amorphous In-Ga-Zn oxide (In:Ga:Zn = 2:1:2), In atom (neighbours O at 2.02, 2.08, 2.08 and 2.09 Å; nearest metal Ga at 3.17 Å; 6.15 Å from the defect) at an O vacancy holding one H (charge 0; as H on metal; the missing O was bonded to 2 In and 1 Ga; nearest metals Ga at 1.6 Å, In at 1.7 Å, Ga at 3.3 Å, In at 3.4 Å and Zn at 3.5 Å) by r2SCAN meta-GGA (remark: a learned potential made the glass; it may ionize in a larger cell; this form is never the stable one in HSE06) => s-orbital spin population in the atom's PAW sphere 0.001 electrons, spin-up minus spin-down p occupancy of the atom's PAW sphere 0.000 electrons, local d spin magnetization in the PAW sphere 0.000 electrons
Co at the Σ9 (221)[1-10] symmetric tilt grain boundary in fcc Rh, substituting for Rh, 1.15 solute atoms per nm² by r2SCAN meta-GGA => minimum Co-Rh internuclear distance 2.42 angstrom, Bader charge q_B of the Co impurity 0.42 e, increase in normal expansion over the pure, solute-free grain boundary -0.04 angstrom, magnetic moment of the Co solute 2.13 Bohr magnetons
hafnium oxide (Pca2_1, no. 29), oxygen-site carbon paired with an oxygen-site vacancy, net charge +1, electron spin 1/2, host O sites with 4 bonds to Hf averaging 2.18 Å and 4 averaging 2.18 Å, symmetry close to C1 by HSE06 hybrid DFT (remark: this charge is never the stable one; the electron may be partly the host's own) => total spin population on the C atoms 0.69 electrons, total spin population on the Hf atoms 0.10 electrons, total spin population on the O atoms 0.20 electrons
silicon carbide (P6_3mc, no. 186), B4 structure by DFT (PBEsol) => lattice constant a 3.078 angstrom, lattice constant c 5.051 angstrom
oxygen diffusing through bulk tungsten by DFT (PBEsol) (remark: the same calculation in r2SCAN missed its lab check) => E_mig (interstitial O) 0.20 eV
amorphous In-Ga-Zn oxide (In:Ga:Zn = 1:4:1), O atom (bonded to 4 Ga at 1.85 to 2.26 Å), defect-free, quenched sample 4 by LAK on r²SCAN geometries (remark: such values missed their lab check; a learned potential made the glass) => nuclear quadrupole coupling constant C_Q of ¹⁷O 2.79 MHz
amorphous Ga-Zn mixed oxide with a molar Ga-to-Zn ratio of 1:2, Zn atom (bonded to 4 O; 3.93 Å from the defect) at an O vacancy (charge +2; the missing O was bonded to 1 Ga and 3 Zn; nearest metals Ga at 1.8 Å, Zn at 2.2 Å, Zn at 2.3 Å, Zn at 2.3 Å and Zn at 3.1 Å) by r2SCAN meta-GGA (remark: not checked against measurements; a learned potential made the glass; without the cell's charged background, about 0.2 eV higher per unit of positive charge; with the core hole its sign may differ) => initial-state zinc 1s core-electron binding energy minus its mean value in the film without defects 0.90 eV, initial-state Zn 1s core-level binding energy shift relative to the same atom in the defect-free structure 0.39 eV
α-alumina, aluminum-site vanadium, charge 0, spin 1, about C3 symmetry, nucleus: O with 4 Al at 1.85 to 1.97 Å, 3.89 Å from the atom with the most spin, mean of 3 alike by DD-PBE0 on HSE06 geometries => Fermi contact hyperfine coupling a_iso of ¹⁷O -0.38 MHz, A_dip(¹⁷O) (A∥ = A_iso + 2A_dip) -0.21 MHz, electric quadrupole interaction constant eQV_zz/h of O-17 2.33 MHz, spin-up minus spin-down electron count in the atom's Voronoi cell 0.000 electrons
copper dialuminide (I4/mcm, no. 140), C16 crystal, shear plane (110), shear direction [001], cell otherwise free to relax by r2SCAN meta-GGA (remark: the structure may change to another form before the highest stress; past the first instability in r2SCAN) => ΔV/V_0 at shear strain γ = 25.4% 3.2 %, ΔV/V_0 at shear strain γ = 26.2% 3.4 %, ΔV/V_0 at shear strain γ = 28% 3.8 %, ΔV/V_0 at shear strain γ = 31.5% 4.7 %, ΔV/V_0 at shear strain γ = 35% 5.7 %, ΔV/V_0 at shear strain γ = 36.8% 6.1 %
bare Si0.5Ge0.5(100), with buckled dimers (p(2×2)), Si atom (in SiH3; bonded to 3 H, and to Ge of the surface) of reacted Si2H6 (split into SiH3 (on Si) and SiH3 (on Ge)), coverage 0.82 per nm² by PBEsol ΔSCF on r²SCAN+rVV10 geometries (remark: its lab check passed, but had no case like this; one random arrangement of the alloy; other products may be lower) => Si 2p3/2 BE (vs. E_vac of the adsorbate-free surface, one-point calibration to experiment) 105.04 eV, silicon 2p3/2 core-electron binding energy shift (ΔCEBE) from the same level in the substrate 0.75 eV
clean β-Si3N4(10-10) surface, S atom (bonded to H and C, and to Si of the surface) of intact adsorbed EtSH, adsorbate coverage of 0.76 per nm² by HSE06 ΔSCF on r²SCAN+rVV10 geometries (remark: its lab check passed, but had no case like this) => S 2p3/2 BE (vs. E_vac of the adsorbate-free surface, one-point calibration to experiment) 171.30 eV
low-cristobalite SiO2(101) carrying 4.9 single silanol (≡Si–OH) sites per nm², etch step (*O)SiF2(CH3) + HF(g) + H2O(g) → *OH + H2O(g) + SiF3(CH3)(g) (HF breaking the last Si-O back bond, with H2O as the proton's relay), periodic slab with a lateral area of 1.63 nm² by transition-state theory on RPBE//r²SCAN+rVV10 (remark: r2SCAN+rVV10 missed its lab check on barriers) => log10(k/s⁻¹) for barrier crossing from the adsorbed state at 25 °C -8.6, log10(k/s⁻¹) for barrier crossing from the adsorbed state at 250 °C 0.3, log10(k/s⁻¹) for barrier crossing from the adsorbed state at 600 °C 5.1